Simulation summary

| crystal | space group | system | method | remark | result |
|---|---|---|---|---|---|
| Si2N2O | - | recoiling O atom, sinoite structure, axes c < b < a, bonded to 2 Si, 200-atom cell at 0 K, kicked about 3° off [0-10], 100° from pointing at a bonded neighbour, one trajectory after a recoil of 13.1 eV | HSE06 on r2SCAN geometries | not checked against measurements | potential energy over the perfect crystal's (at the trajectory's highest frame) 12.19 eV |
| polar orthorhombic (Pca21) HfO₂ with Gd on 3.12% of the cation sites and Nb on 3.12% of the cation sites | - | cell and ions relaxed to zero stress, single Hf₃₀GdNbO₆₄ SQS cell, single-domain state, 1 along the long axis, 3 along P measured from the fluorite phase | r2SCAN+rVV10 | not checked against measurements | piezoelectric constant d33 -2.2 pm/V; piezoelectric constant d31 -3.0 pm/V; piezoelectric constant d32 -1.9 pm/V; piezoelectric constant d15 -2.5 pm/V; piezoelectric constant d24 7.0 pm/V; piezoelectric constant d33,f of a clamped film (along c) -3.67 pm/V |
| wurtzite GaN | P63mc | interstitial Rh, net spin 1 μB at charge 0 and 0 μB at charge -1, in a metastable form at charge 0 | r2SCAN | such values missed their lab check | relaxation energy (charge 0, from the geometry of charge -1) 0.53 eV; Huang Rhys factor (charge 0, from the geometry of charge -1) 11; effective phonon energy (charge 0, along the 0/-1 configuration coordinate) 43 meV; relaxation energy (charge -1, from the geometry of charge 0) 0.51 eV; Huang Rhys factor (charge -1, from the geometry of charge 0) 10; effective phonon energy (charge -1, along the 0/-1 configuration coordinate) 41 meV |
| bismuth-doped ZrO₂, monoclinic P21/c polymorph, 6.25% cation-site substitution, 1.56% of O sites vacant as compensation | - | stress-free, Zr₃₀Bi₂O₆₃ SQS supercell, one configuration | r2SCAN+rVV10 | not checked against measurements | theoretical band gap (counting any defect levels) 2.8 eV |
| gas-phase reaction WF6 + SiH(NH2)3 → WHF5 + SiF(NH2)3 | - | second reactant: a molecular model of a hydride on nitride; surface modeled: silicon nitride | PBE0-D3(BJ)//ωB97X-D3(BJ) | not checked against measurements; part of the path wasn't followed, so the barrier may be higher | activation enthalpy at 298 K (from separated reactants, singlet path) 45.6 kJ/mol |
| gas-phase dissociative electron attachment e⁻ + Ir(allyl) → Ir⁻ + allyl | - | - | r2SCAN-D4//ωB97X-D3(BJ) | not checked against measurements; includes a large, rough spin-orbit shift | thermochemical threshold energy at 0 K 1.48 eV |
| AlN | - | Ru-for-Al substitution | r2SCAN | the spin is unsure | local moment on the Ru atom (charge +3, in its PAW sphere) 1.14 μB; local moment on the Ru atom (charge +2, in its PAW sphere) 0.66 μB; local moment on the Ru atom (charge 0, in its PAW sphere) 0.68 μB; local moment on the Ru atom (charge -2, in its PAW sphere) 2.15 μB; local moment on the Ru atom (charge -3, in its PAW sphere) 1.45 μB |
| amorphous In-Ga-Zn oxide (In:Ga:Zn = 2:1:3) | - | O atom (of a hydroxyl; neighbours Zn at 1.97 Å (which has 4 O), Ga at 2.18 Å (5 O), In at 2.26 Å (6 O); H at 1.009 Å; 1.01 Å from the defect) at interstitial H (charge -1; as a hydroxyl; nearest metals Ga at 2.4 Å, Zn at 2.5 Å, Zn at 2.5 Å, In at 2.5 Å and Zn at 2.6 Å) | HSE06 on r2SCAN geometries | such values missed their lab check; a learned potential made the glass; it may ionize in a larger cell; metals trap two of the electrons, and in HSE06 such forms are almost never as stable as charge +1; includes a lasting rearrangement of the glass | quadrupole coupling C_Q of ¹⁷O -3.58 MHz; field-gradient asymmetry η 0.65 |
| dissociation of adsorbed AlCl₃ into adsorbed AlCl₂ and Cl on the Al/Ir-terminated IrAl(110) surface | - | - | RPBE//rev-vdW-DF2 | this method puts whole depositions too far uphill | reaction energy (each species adsorbed separately) -0.01 eV |
| interstitial H in amorphous In-Zn oxide (In:Zn = 1:1) | - | 162-atom sample no. 6 | HISS | a learned potential made the glass; not checked against measurements | transition level below conduction band (+1/-1, between each charge's most stable site, counting only the hydride at -1) -0.56 eV |
| free pair of neutral chlorine and barium atoms | - | energies in the center-of-mass system, collision at zero impact parameter, lowest state found | scalar-relativistic CCSD(T) | not checked against measurements | distance of closest approach (at 1 eV) 1.974 Å; distance of closest approach (at 3 eV) 1.896 Å; distance of closest approach (at 10 eV) 1.718 Å; distance of closest approach (at 30 eV) 1.470 Å; distance of closest approach (at 100 eV) 1.158 Å; distance of closest approach (at 300 eV) 0.861 Å |
| InGaZnO₄ with an amorphous structure | - | In atom (bonded to 5 O; 3.95 Å from the defect) at interstitial H (charge +1; as a hydroxyl; nearest metals In at 2.4 Å, In at 2.6 Å, Ga at 2.9 Å, In at 3.0 Å and Ga at 3.1 Å) | LAK on r2SCAN geometries | such values missed their lab check, which had only other elements; a learned potential made the glass | quadrupole coupling C_Q of ¹¹⁵In -169 MHz |
| an isolated pair of neutral Sb and Ir atoms | - | lowest electronic state found, classical scattering by the repulsive part of the potential, by centre-of-mass energy | scalar-relativistic r2SCAN | not checked against measurements | momentum-transfer cross section (at 100 eV) 5.65 Å²; momentum-transfer cross section (at 300 eV) 3.75 Å²; momentum-transfer cross section (at 1000 eV) 2.16 Å²; momentum-transfer cross section (at 3000 eV) 1.22 Å² |
| clean Rh(111) | - | In atom (in CH3In; bonded to C, and to 3 Rh of the surface) of reacted InMe3 (split into CH3In (on Rh) and 2 × CH3 (on Rh)), surface coverage 1.01 nm⁻² | PBEsol ΔSCF on r2SCAN+rVV10 geometries | its lab check passed, but had no case like this; its calibration, in a metal, may not carry over; other products may be lower | core-level In 3d5/2 binding energy (from the Fermi level, calibrated to one measured line) 443.73 eV |
| an extra Li atom in amorphous ZrSiO4 | - | charge +1, Fermi level at mid-gap, mean over cells' lowest sites | DD-PBE0 on r2SCAN geometries | not checked against measurements; a learned potential made the glass | solution energy (against a free Li atom) -4.67 eV |
| F⁺ fragment ion production via e⁻ + CF₃CH₂OH → CF₂CH₂OH + F⁺ + 2e⁻ in the gas phase | - | parent molecule: 2,2,2-trifluoroethanol | PBE0-D3(BJ)//ωB97X-D3(BJ) | - | thermochemical threshold energy at 0 K 22.69 eV |
| gas-phase reaction MoOCl4 + HOSiH2OSiH2OH → MoO(OSiH2OSiH2OH)Cl3 + HCl | - | second reactant: a molecular model of a pair of neighbouring silanols; surface modeled: silica | ωB97X-D3(BJ) | - | H-Cl distance (new bond in the second product) 1.28 Å; H-Cl Mayer bond order (new bond in the second product) 0.99 |
| α-cristobalite SiO2(101) with 4.9 single silanols per nm² | - | C atom (in C6H20HfN3O3Sn; bonded to 3 H and N; one of 6 alike) of the adsorbed product of the step Hf-O-H* + Sn(NMe2)4 → Hf-O-Sn(NMe2)3* + HNMe2 (earlier: HfCl4 binds at O-H and loses Cl as HCl, then H2O replaces the grafted group's Cl with OH, releasing HCl (three times)), coverage 0.61 per nm² | PBEsol ΔSCF on r2SCAN+rVV10 geometries | its lab check passed, but had no case like this; the product may have lower forms | core-level C 1s binding energy (from the vacuum level of the adsorbate-free surface, calibrated to one measured line) 291.37 eV |
| tetragonal (P42/nmc) Hf₀.₅Zr₀.₅O₂:Ba with Ba at a cation-site fraction of 3.12% and compensating V_O at an O-site fraction of 1.56% | - | in-plane cell vectors of the polar phase's (001) plane scaled by -3% biaxial strain, own orientation of lowest energy, one special quasi-random Zr₁₆Hf₁₅BaO₆₃ cell | r2SCAN+rVV10 | the tetragonal cell is distorted, and is tetragonal only on average | effective coordination number of Ba 8.2; mean bond length of Ba 2.614 Å; effective coordination number of Hf 6.5; mean bond length of Hf 2.112 Å; effective coordination number of Zr 6.5; mean bond length of Zr 2.126 Å |
| a-Al₂O₃ with an OH site density of 7.2 sites/nm² | - | bis(cyclopentadienyl)dihydridomolybdenum adsorbed on a full inhibitor layer of aniline (bound by aniline + OH* → C6H6N* + H2O; 4.5 per nm²), surface cell area 1.11 nm² | r2SCAN+rVV10 | one patch of a glass that a learned potential made; the slab has a lower form | shortest distance from the molecule's H to an inhibitor's H 2.06 Å; height of the precursor's Mo above the undisturbed layer's top heavy atom 3.3 Å; net Bader charge of the adsorbed molecule 0.00 e |
| one Ag atom on free-standing monolayer 1H-WSe2 with two Se vacancies, one in each face and as close as they can be | - | - | rev-vdW-DF2 on r2SCAN+rVV10 geometries | the same calculation in r2SCAN+rVV10 missed its lab check | binding energy (at its deepest site, against the free atom, positive if bound) 1.86 eV; energy relative to the free atom (at the transition state for passing through) 1.35 eV; energy relative to an adatom on the pristine sheet (at its deepest site) -1.28 eV; energy relative to an adatom on the pristine sheet (at the transition state for passing through) 1.93 eV |
| 3-hexyne adsorbed on diamond(100)-(2×1), with one H on each dimer atom | - | molecular adsorption, coverage 0.99 nm⁻² | ωB97M-V//r2SCAN+rVV10 | not checked against measurements | adsorption energy (negative if bound) -0.62 eV |
| clean (100) surface of silicon with buckled dimers in a p(2×2) arrangement | - | one impact of a neutral 5 eV Cl atom, incident along the normal, on a line that passes 1.79 Å from Si at the top and 0.84 Å from Si 1.4 Å below the top, slab at 0 K | PBEsol on r2SCAN geometries | not checked against measurements; one trajectory, not a mean | lasting energy change (of the relaxed slab holding the Cl and whatever left it, at rest, over the untouched slab and the free projectile) -3.75 eV |
| monoclinic HfO2 | P21/c | interstitial H, charge +1, no free-carrier scattering, averaged over directions | HSE06 (partly with r2SCAN force constants) + T-matrix and Boltzmann transport | the same calculation in r2SCAN missed its lab check on dopants that give free carriers; the defect's scattering is probably a little low; the host's anharmonic force constants fit less well than usual | threshold defect concentration (lowering the lattice thermal conductivity at 300 K by 10%) 2.5e+20 cm⁻³ |
| In-Ga-Zn oxide (amorphous, 2:1:1 metal atomic ratio) | - | Ga atom (bonded to 4 O; 3.66 Å from the defect) at an O vacancy holding one H (charge +1; as H on metal; the missing O was bonded to 1 In, 1 Ga and 1 Zn; nearest metals Zn at 1.7 Å, In at 2.1 Å, Ga at 2.5 Å, Ga at 3.0 Å and Zn at 3.6 Å) | r2SCAN | not checked against measurements; a learned potential made the glass; includes a lasting rearrangement of the glass; without the cell's charged background, about 0.2 eV higher per unit of positive charge; with the core hole its sign may differ | initial-state Ga 1s binding-energy shift (relative to its element's mean in the defect-free film) 0.38 eV; initial-state Ga 1s binding-energy shift (relative to the same atom without the defect) 0.16 eV |
| ZnEt2 adsorbed on bare wurtzite ZnO(10-10) | - | molecular adsorption, coverage 0.54 nm⁻² | r2SCAN+rVV10 | at best metastable, as a reacted form is lower in r2SCAN+rVV10 | shortest bond from adsorbate Zn to surface Zn 2.54 Å; shortest bond from adsorbate C to surface Zn 2.12 Å; shortest bond from adsorbate Zn to surface O 1.96 Å; largest change in Zn-C bond length on adsorption 0.271 Å; largest change in C-H bond length on adsorption 0.011 Å |
| a-Ta₂O₅ with an OH site density of 4.7 sites/nm² | - | reaction O-H* + Ru(EtCp)2 → O-Ru(EtCp)* + EtCpH (Ru(EtCp)2 = bis(ethylcyclopentadienyl)ruthenium) at a full inhibitor layer of (dimethylamino)trimethylsilane (bound by SiMe3(NMe2) + H* → SiC3H9* + C2H7N; 3.9 per nm²), surface cell area 1.27 nm² | ωB97M-V//r2SCAN+rVV10 | not checked against measurements; from a constrained structure, not a true saddle; one patch of a glass that a learned potential made; the slab has a lower form | transition-state energy (relative to the separated reactants) 5.99 eV; shift of the transition-state energy by the inhibitor (inhibited less uninhibited surface, each at its best site) 5.75 eV |
| a-SiN:H with 20 at.% H (Si₄₄N₆₂H₂₆ model) | - | reaction Si-H + H2S → Si-SH + H2 of one molecule with one Si-H bond, one site selected for low TS energy, d(Si–H) = 1.47 Å, attacked Si with 1 H and 3 N neighbors, leaving H with 1 Si | rev-vdW-DF2 on r2SCAN+rVV10 geometries | not checked against measurements; the glass is a bond-switching model | energy of the molecule beside the bond before it reacts (relative to the free gas and the empty glass) -0.75 eV |
| an isolated pair of neutral Cr and Os atoms | - | lowest electronic state found, spin-unrestricted | scalar-relativistic Hartree-Fock | unlike r2SCAN's | net number of unpaired spins (0.45 Å apart) 4 |
| clean W(110) | - | reaction Mo(C6H6)2 → Mo(C6H6)* + C6H6* at a full inhibitor layer of acetylacetone (enol) (bound by Hacac → C5H7O2* + ½ H2; 2.7 per nm²), surface cell area 1.48 nm² | optB88-vdW//r2SCAN+rVV10 | not checked against measurements; a structure isn't fully relaxed; from a constrained structure, not a true saddle; the inhibitors move aside, over an unknown barrier | transition-state energy (relative to the separated reactants) 5.43 eV; activation barrier (from the adsorbed state) 6.19 eV; shift of the transition-state energy by the inhibitor (inhibited less uninhibited surface, each at its best site) 8.20 eV |
| free pair of neutral cadmium and lanthanum atoms | - | energies in the center-of-mass system, classical scattering by the repulsive branch of the lowest state identified | scalar-relativistic MP2 | not checked against measurements; less sure, as one determinant describes the pair poorly | momentum-transfer cross section (at 100 eV) 5.62 Å²; momentum-transfer cross section (at 300 eV) 3.59 Å²; momentum-transfer cross section (at 1000 eV) 2.07 Å²; momentum-transfer cross section (at 3000 eV) 1.11 Å² |
| the reaction Mo(CH2CHCH2)Cp(CO)2* → Mo(cyclo[CCHCHCHCH])(CH2CHCH2)(CO)2* + H* on Mo(110) precovered with 11.4 H per nm² | - | 1.75 nm² cell | optB88-vdW//rev-vdW-DF2 | the same calculation in rev-vdW-DF2 missed its lab check on clean surfaces' barriers; an adsorbed state may be short-lived | activation barrier from the adsorbed reactant 1.84 eV |